First-principles data

With WC, we obtain for CsAuBr2 [P4/nmm] a hole mass (harmonic mean over directions) of 1.114 m_e.